Calculated properties

compound & symmetry & theory & result \\
\hline
W2Ru & P4/mmm & r²SCAN & mass density 17.01 g cm⁻³; mean distance to the closest neighbouring atom 2.694 angstrom; lattice parameter along the a axis 3.196 angstrom; unit-cell edge length c 8.957 angstrom; W-site bond length averaged over the 8 nearest neighbours 2.714 angstrom \\
Pd2InGa & P4/mmm & r²SCAN & mass density 10.32 g cm⁻³; mean distance to the closest neighbouring atom 2.696 angstrom; lattice parameter along the a axis 3.095 angstrom; unit-cell edge length c 6.677 angstrom; Ga-site bond length averaged over the 8 nearest neighbours 2.634 angstrom \\